Computed values

crystal, system, method, remark, result
CHCHC adsorbed on the Si-terminated NiSi2(111) surface, -, optB88-vdW//rev-vdW-DF2, the same calculation in rev-vdW-DF2 missed its lab check, formation energy (against CH4(g) and H2(g)) 3.98 eV
RuH(PF2)2(PF3)2* on Ru(0001), -, optB88-vdW//rev-vdW-DF2, "the same calculation in rev-vdW-DF2 missed its lab check; a bond is so stretched that an adsorbate may be little more than its pieces; some starts fell apart, so it may be short-lived", "formation energy (against Ru(s), HF(g), PH3(g) and H2(g)) -11.39 eV"
tailed-C7 adsorbed on Mo(110), tailed-C7: a ring of six bare carbon atoms with a seventh on it, optB88-vdW//rev-vdW-DF2, the same calculation in rev-vdW-DF2 missed its lab check, formation energy (against CH4(g) and H2(g)) 9.00 eV
SiICH3 adsorbed on the Si-terminated TaSi2(10-12) surface, -, rev-vdW-DF2, "this method missed its lab check; some starts fell apart, so it may be short-lived", "formation energy (against CH4(g), SiH4(g), HI(g) and H2(g)) -1.25 eV"
Rh(CH2CHCH2)* on Rh(111), -, optB88-vdW//rev-vdW-DF2, the same calculation in rev-vdW-DF2 missed its lab check, "formation energy (against Rh(s), CH4(g) and H2(g)) 2.99 eV"
hydrogen interstitial (H_i) in a-In-Ga-Zn-O with In:Ga:Zn = 5:1:6, "mean over 6 sites with 2 Zn around the site, Fermi level at the conduction band minimum, against ½H2", hybrid DFT (HSE06), a learned potential made the glass; not checked against measurements, "formation energy (charge -1, counting only the hydride at -1) 1.09 eV"
near-interfacial O_i defect in an a-HfO2/a-In3GaZn2O8 stack, "2.8 Å into the amorphous HfO2 from interface 1, bonded to 3 Hf + 1 O at charge +2, bonded to 3 Hf at charge -2, Fermi level at the VBM of amorphous In3GaZn2O8, against O2 molecules", HISS, one site in one model; includes a wider rearrangement of the stack; the defect moves or rebonds away from this site; not checked against measurements, formation energy (charge -2) 3.81 eV
adsorbed CH2OH on Ir(111) with preadsorbed F at 3.9 atoms/nm², 1.03 nm² cell, r²SCAN+rVV10//rev-vdW-DF2, the same calculation in rev-vdW-DF2 missed its lab check on clean surfaces, "formation energy (against CH4(g), H2O(g) and H2(g)) -0.04 eV; change in adsorption energy from the clean surface (positive if weaker) -0.72 eV"